Computed values

| Crystal | Space group | Case | Functional | Remark | Surface energy [J/m2] |
|---|---|---|---|---|---|
| Ti2Ta2C3 | R-3m | (10-17) surface | r2SCAN meta-GGA | - | 2.2 |
| Ta3Si(110) | P4_2/n | - | r2SCAN+rVV10 | - | 2.7 |
| Na3LaO3(310) | Pm-3m | - | r2SCAN+rVV10 | - | 0.8 |
| In3SiCN3(013) | Pm | - | r2SCAN meta-GGA | - | 1.6 |
| Cd2SiO4(310) | Pnma | - | r2SCAN meta-GGA | - | 0.8 |
| Zr9C4O2(20-3) | C2/m | - | r2SCAN meta-GGA | - | 2.0 |
| La3NS3 | Pnma | (001) surface | r2SCAN+D4 | - | 0.6 |
| corundum-type Rh2O3(01-12) | - | - | r2SCAN meta-GGA | - | 1.6 |
| HfZr3(10-10) | P6_3/mmc | - | r2SCAN meta-GGA | - | 1.8 |
| Al2S3 | R-3m | (0001) surface | r2SCAN+D4 | - | 0.1 |
| Cs12Hg11CdSb12Se36 | Cm | (10-1) surface | r2SCAN meta-GGA | may be polar | 0.2 |
| FePd7(116) | I4/mmm | - | r2SCAN meta-GGA | - | 1.7 |
| FeCoGe4 | Cmmm | (111) surface | r2SCAN meta-GGA | - | 1.2 |
| Sr2Rh2Sb(110) | C2/c | - | r2SCAN meta-GGA | - | 0.9 |
| Pd7Ge(111) | Fm-3m | - | r2SCAN meta-GGA | - | 1.4 |
| Na2Sb3Te6(001) | C2/m | - | r2SCAN+rVV10 | - | 0.3 |
| Mg2Cu | Fddd | (100) surface | r2SCAN meta-GGA | - | 1.0 |
| Mo3Zn3N(311) | Fd-3m | - | r2SCAN meta-GGA | - | 2.3 |
| NdNi4Ga6(21-30) | P-6m2 | nonmagnetic calculation | r2SCAN meta-GGA | - | 1.4 |
| NdPt | Pnma | (001) surface | r2SCAN meta-GGA | - | 1.1 |
| Hf3Ni4As4(100) | Pm | nonmagnetic calculation | r2SCAN meta-GGA | - | 1.3 |
| ScNb2Al4(001) | I4/mmm | - | r2SCAN meta-GGA | - | 2.0 |
| K2BaNb2O7(001) | I4/mmm | - | r2SCAN meta-GGA | - | 0.2 |
| HgZn7Te8O32(100) | C2 | - | r2SCAN meta-GGA | - | 1.4 |
| Ge5Se7(20-3) | C2/m | - | r2SCAN+rVV10 | - | 0.2 |
| La2Rh2Cd(001) | P4/mbm | - | DFT-LDA | - | 1.1 |
| Y3Mg(20-21) | P6_3/mmc | - | r2SCAN meta-GGA | - | 1.0 |
| BaSi2 | P6/mmm | (11-20) surface | r2SCAN meta-GGA | - | 0.3 |
| Mo5B3(103) | I4/mcm | - | r2SCAN meta-GGA | - | 3.3 |
| ScHf3S6(10-1) | C2/m | - | r2SCAN+rVV10 | - | 0.8 |
| Ba3O(10-11) | R-3 | - | r2SCAN meta-GGA | - | 0.1 |
| CePdBi | F-43m | (210) surface | r2SCAN+rVV10 | - | 1.2 |